amorphous multicomponent oxide with In, Ga and Zn cations in a mole ratio of 1:3:6, O atom (bonded to 1 Ga and 3 Zn at 1.90 to 2.10 Å), non-defective cell, melt-quench realization 4 | HSE06 on r2SCAN geometries (remark: such values missed their lab check; a learned potential made the glass) | ¹⁷O C_Q: 3.10 MHz
HfO2/SiO2 (IL)/Si(110), O atom (bonded to 4 Hf at 2.08 to 2.41 Å; 3.5 Å into the amorphous HfO2 from the SiO2/HfO2 interface nearest the channel's lower face) in a stack | HSE06 hybrid DFT (remark: one small model of the interface) | IAO atomic charge of oxygen in the electronic ground state: -0.78 e
splitting of chemisorbed SiBr2Cl into adsorbed SiBr2 and a chlorine adatom on Si-terminated C54-type TiSi2(111) | optB88-vdW//rev-vdW-DF2 (remark: not checked against measurements) | reaction energy E_rxn, non-interacting separate adsorbates: 0.11 eV
gaseous Ta(iPr)F4, name: tetrafluoro(isopropyl)tantalum | ωB97X-D3(BJ) | maximum F-Ta-F angle: 178 °
Mo(110), with half a layer of O in threefold hollows (2×1) versus methylated amorphous SiO2 (a model of SiOCH), with 2.8 Si-CH3 and 1.4 OH per nm², initial uptake of tricarbonyl(2,3-dimethylbutadiene)ruthenium with no inhibitor, p_precursor = 10 Pa | transition-state theory on optB88-vdW//r2SCAN+rVV10 (no better than guessing on published processes) (remark: r2SCAN+rVV10 missed its lab check on sticking probabilities; first steps on ideal surfaces, not a film's selectivity; one patch of a glass that a learned potential made; the limits are for a further step that takes 1 s or no time; the slab may have a lower form; this approach missed its lab check on selectivity; uptake on O-covered Mo may be too high; uptake on SiOCH may be too low) | lower limit of log10 of the uptake rate on O-covered Mo over that on SiOCH (250 °C): 5.5 | lower limit of log10 of the uptake rate on O-covered Mo over that on SiOCH (350 °C): 2.4 | upper limit of log10 of the uptake rate on O-covered Mo over that on SiOCH (250 °C): 11.5 | upper limit of log10 of the uptake rate on O-covered Mo over that on SiOCH (350 °C): 11.7
the Σ83 (119)[1-10] symmetric tilt grain boundary in rock-salt TiC | r2SCAN meta-GGA (remark: not checked against measurements) | Griffith work of fracture of the perfect crystal on the boundary planes: 5.11 J m-2
(100) surface of β-ZrF4, reaction Zr* + NH3(g) → Zr(NH3)* at a top Zr atom (originally bonded to 6 F), A = 1.54 nm² per surface cell | RPBE//r2SCAN+rVV10 (remark: not checked against measurements) | reaction energy for uptake of the ligand: -0.78 eV
gas-phase ion-pair dissociation e⁻ + AlHI → AlI⁺ + H⁻ + e⁻ | B2GP-PLYP-D3(BJ)//ωB97X-D3(BJ) (remark: not checked against measurements) | thermodynamic threshold energy at 0 K: 9.63 eV
WO3(001) (monoclinic, clean surface), ordered monolayer of the amine C18H39N (R-NH2 → RNH2*, R = octadecyl) | rev-vdW-DF2 (remark: not checked against measurements; a small difference, which magnifies errors) | reaction energy per additional molecule as coverage goes from 1.84 to 3.69 nm⁻² (negative if favourable): -3.1 eV
isolated system of one neutral silver atom and one neutral lanthanum atom, energies in the center-of-mass system, classical scattering by the repulsive branch of the lowest state identified | scalar-relativistic LDA (remark: not checked against measurements) | momentum-transfer cross section at 100 eV: 5.21 Å² | momentum-transfer cross section at 300 eV: 3.46 Å² | momentum-transfer cross section at 1000 eV: 2.02 Å² | momentum-transfer cross section at 3000 eV: 1.10 Å²
gaseous Ag(O2CH)⁺, doublet, cation of: (formato)silver | ωB97X-D3(BJ) | Hirshfeld charge on Ag: 0.77 e | Hirshfeld charge on the formato ligand: 0.24 e | Hirshfeld spin population ρ_spin(Ag): 0.03 | Hirshfeld spin population on the formato ligand: 0.97
gaseous HfF2(OH), name: difluoro(hydroxo)hafnium | ωB97X-D3(BJ) | center-to-ligand Hf-F separation: 1.920 Å | Hf–O distance: 1.914 Å | bond angle ∠(F–Hf–F): 119 ° | angle subtended at Hf by F and O: 120 °
reaction Rh(SiH3)(g) + e⁻ → Rh(g) + SiH3⁺(g) + 2e⁻ | PBE0-D3(BJ)//ωB97X-D3(BJ) (remark: not checked against measurements; a ground state's spin is unsure; an atom's spin-orbit lowering may be too small) | thermodynamic threshold energy at 0 K: 11.01 eV
S substituting for Si at the Σ5 (210)[001] symmetric tilt grain boundary in fluorite NiSi2, one solute atom per 1.30 nm² | DFT (PBEsol) (remark: not checked against measurements; the cut leaves faces that lie above the crystal's plain ones) | solute-induced change in the work of separation per solute atom in the Rice-Wang model, lowest-energy site on either fracture surface (negative = embrittling): -1.64 eV
perovskite SrHfO3, (111) film at +2% biaxial strain, space group P21/c, pseudocubic axes a ≤ b ≤ c | PBEsol on r2SCAN+rVV10 geometries (remark: not checked against measurements) | ⟨Z*aa⟩ of O: -2.75 e | mean Born effective charge Z*bb of O: -2.75 e | average c-axis Born charge of oxygen: -2.74 e
decomposition CH3N(CH)CH3* → CH3N(CH)CH2* + H* over Ni-terminated δ-Ni2Si(100), indexed with b < a < c | RPBE//rev-vdW-DF2 (remark: not checked against measurements) | reaction energy E_rxn, non-interacting separate adsorbates: 0.37 eV
a shorted capacitor of wurtzite AlN (0001) between Ag(110) electrodes, 8 cation planes thick, fcc Ag strained to fit the film, abrupt single-domain model | PBEsol on r2SCAN+rVV10 geometries (remark: the same calculation in r2SCAN+rVV10 missed its lab check; the electrode is strained by up to 7.0%; an electrode reconstructed; includes any change in the interface's bonding) | ferroelectric modulation of the electron barrier height (polarisation away from minus towards the electrode): 1.28 eV
o-Hf0.5Zr0.5O2(100) on a-SiO2, O atom (bonded to 2 Si at 1.62 to 1.63 Å with an angle of 143°; 5.2 Å from the defect's centre; 4.5 Å into the amorphous SiO2 from the interface) at an O vacancy (charge 0; 4.6 Å into the amorphous SiO2 from the interface) in a stack | r2SCAN ΔSCF on HSE06 geometries (remark: atoms' shifts narrowly missed their lab check; one small model of the interface; the alloy is an ordered stand-in) | change in the same atom's O 1s binding energy on introducing the defect: -0.03 eV
body-centered cubic V, after r2SCAN structural relaxation | PBEsol + Boltzmann transport with a constant mean free path (remark: the same calculation in r2SCAN missed its lab check) | ordinary Hall coefficient for ωcτ ≪ 1 at 295 K (RH < 0 for electrons): 0.686 ×10⁻¹⁰ m³/C
the gas-phase ion-pair formation e⁻ + ZrCl3(dmp) → ZrCl2(dmp)⁺ + Cl⁻ + e⁻, dmp: 3-dimethylaminopropyl | ωB97M-V//ωB97X-D3(BJ) (remark: not checked against measurements) | thermodynamic threshold energy at 0 K: 6.97 eV
BuNH2 adsorbed on Si(100)-(2×1), with one H on each dimer atom, molecularly adsorbed at 0.85 per nm² | r2SCAN+rVV10 | smallest interatomic distance between non-bonded adsorbate H and surface H atoms: 2.26 Å
the gas-phase reaction Cr(C2Me2)(CO)5 → Cr(C2Me2)(CO)4 + CO, C2Me2: 2-butyne | a collision-limit estimate on CCSD(T)//PBE0-D3(BJ) (remark: not checked against measurements; the program warned about an electronic state) | upper-limit estimate of log10(k∞ / s⁻¹) at T = 200 °C: 10.6 | upper-limit estimate of log10(k∞ / s⁻¹) at T = 300 °C: 11.8 | upper-limit estimate of log10(k∞ / s⁻¹) at T = 400 °C: 12.6
a-In-Zn-O (cation ratio In:Zn = 1:1), In atom (bonded to 5 O; 2.14 Å from the defect) at an O vacancy (charge +2; the missing O was bonded to 3 In; nearest metals In at 1.9 Å, In at 2.1 Å, In at 2.6 Å, Zn at 2.9 Å and Zn at 3.3 Å) | r2SCAN meta-GGA (remark: not checked against measurements; a learned potential made the glass; without the cell's charged background, about 0.2 eV higher per unit of positive charge; with the core hole its sign may differ) | ΔEB(In 1s, initial state) with respect to the pristine-film In average: 0.50 eV | In 1s binding energy shift without final-state effects, relative to the same atom in the absence of the defect: 0.03 eV
gas-phase dissociative electron attachment e⁻ + SeEtF → SeF + C2H5⁻ | PBE0-D3(BJ)//ωB97X-D3(BJ) (remark: not checked against measurements) | thermodynamic threshold energy at 0 K: 3.04 eV